Calculations on CHNH adsorbed on Ru(10-11) with RPBE//rev-vdW-DF2 (remark: the same calculation in rev-vdW-DF2 missed its lab check) yield a formation energy (against CH4(g), NH3(g) and H2(g)) of 1.03 eV.